At the r2SCAN+rVV10 level, Na3Se4 [Pm] shows a V/N of 25.3 Å3/atom. At the r²SCAN level, CN2Zn [R-3m] shows an ε∞ of 4.49, a frequency of the lowest-lying optic mode at the zone centre of 175 cm^-1 and a wavenumber of the highest vibrational mode at the Brillouin zone center with TO–LO splitting of 2247 cm^-1. At the Boltzmann equation in r2SCAN+U level, BaMoO4 [P21/c] (temperature: 400) shows an average lattice thermal conductivity at 400 K from the Boltzmann transport equation with r2SCAN+U of 0.72 W m⁻¹ K⁻¹, a lowest directional κL at 400 K (r2SCAN+U, phonon BTE) of 0.56 W m⁻¹ K⁻¹, a lattice thermal conductivity anisotropy κ_max/κ_min at 400 K (r2SCAN+U, BTE) of 1.47, a mean relative phonon linewidth at 400 K (BTE, r2SCAN+U) of 7.49 % and a proportion of κ_lat due to intermode phonon tunnelling at 400 K (Boltzmann transport, r²SCAN+U) of 65.68 %. According to r2SCAN+U, Cu2Si2O5 [I4/mmm] has a calculated bandgap energy of 3.10 eV. According to HSE06, La3NO5Th [P-3m1] has an ε∞ of 4.68, a frequency of the lowest-lying optic mode at the zone centre of 60 cm^-1 and a wavenumber of the highest vibrational mode at the Brillouin zone center with TO–LO splitting of 639 cm^-1. According to r2SCAN+rVV10, AlAs4Ga7Sb4 [Pm] has a V/N of 25.4 Å3/atom. According to r²SCAN, the (010) surface of Zr4O5N2 [Cc] has a specific surface energy of 2.42 J/m^2. At the GGA-PBEsol level, Be8CoGa [R3m] shows an E_f of -0.07 eV atom⁻¹.